Computed values

Q: What does DFT-PBEsol give for NbB3 in C2/c, no. 15?
A: The density of states within about 0.4 eV of the Fermi level is 0.243 states/eV per atom.

Q: What does rVV10 give for IrAl3 in P6_3/mmc, no. 194?
A: The density of states within about 0.4 eV of the Fermi level is 0.230 states/eV per atom.

Task: estimate the rVV10 result for a neutral missing S atom (v_{S}) (site 5 of 10) in Hf3ZrTaS10 in P3m1, no. 156 (45-atom simulation cell).
Answer: density of states within about 0.4 eV of the Fermi level 0.367 states/eV per atom

Q: What does DFT-r2SCAN give for CaInGe in P6_3/mmc, no. 194?
A: The density of states within about 0.4 eV of the Fermi level is 0.186 states/eV per atom.

Task: estimate the DFT-r2SCAN result for P on the S site (P_{S}) (4-fold site) in Rh3S8 in R-3, no. 148 (1 of 24 replaced).
Answer: density of states within about 0.4 eV of the Fermi level 0.304 states/eV per atom

Q: What does OFR2 give for Co2Si in Pnma, no. 62?
A: The density of states within about 0.4 eV of the Fermi level is 0.809 states/eV per atom, the spin polarisation near the Fermi level is -10.97 % and the largest spin moment on one atom is 0.720 μB.

Q: What does DFT-r2SCAN give for a sheet of Ta2Te3?
A: The density of states within about 0.4 eV of the Fermi level is 0.404 states/eV per atom.

Task: estimate the DFT-PBEsol result for VAu in P4/nmm.
Answer: density of states within about 0.4 eV of the Fermi level 1.111 states/eV per atom

Q: What does DFT-PBEsol give for La2Os4Ga3CuC2 in I4mm, no. 107?
A: The density of states within about 0.4 eV of the Fermi level is 0.348 states/eV per atom, the shear modulus (Hill average) is 115.1 GPa, the Young's modulus (Hill average) is 286.9 GPa, the highest zone-centre vibration of the computed cell is 783.4 cm⁻¹, the Poisson's ratio (Hill average) is 0.246 and the longitudinal speed of sound in a polycrystal is 5.378 km/s.

Task: estimate the DFT-PBEsol result for a neutral Fe-on-Ag antisite (Fe_{Ag}) in FePd9Ag2 in P4/mmm, no. 123 (24-atom simulation cell).
Answer: density of states within about 0.4 eV of the Fermi level 0.968 states/eV per atom, spin polarisation near the Fermi level -23.61 %, net spin moment of the cell 13.36 μB and largest spin moment on one atom 3.325 μB

Task: estimate the mBEEF result for TiVC in I41md.
Answer: density of states within about 0.4 eV of the Fermi level 0.664 states/eV per atom

Task: estimate the DFT-HSE06 result for Fe13Si3 in Pm-3m.
Answer: density of states within about 0.4 eV of the Fermi level 0.371 states/eV per atom, spin polarisation near the Fermi level -34.65 % and largest spin moment on one atom 3.046 μB

Q: What does DFT-r2SCAN give for a neutral missing Ir atom (v_{Ir}) in W2IrCo in P4/mmm, no. 123 (32-atom simulation cell)?
A: The density of states within about 0.4 eV of the Fermi level is 0.676 states/eV per atom.

Task: estimate the DFT-r2SCAN result for a neutral Cu-on-Al antisite (site 3 of 3) in La2AgCu3Al4 in P-4m2 (30-atom cell).
Answer: density of states within about 0.4 eV of the Fermi level 0.584 states/eV per atom

Task: estimate the DFT-PBEsol result for Hf2MnCo3 in R-3m, no. 166.
Answer: density of states within about 0.4 eV of the Fermi level 1.120 states/eV per atom, spin polarisation near the Fermi level 1.96 % and largest spin moment on one atom 1.867 μB

Q: What does DFT-PBEsol give for Se substituting for P in UPTe in I4/mmm (1 in 10)?
A: The density of states within about 0.4 eV of the Fermi level is 2.030 states/eV per atom, the spin polarisation near the Fermi level is 66.81 %, the net spin moment of the cell is 16.11 μB and the largest spin moment on one atom is 1.473 μB.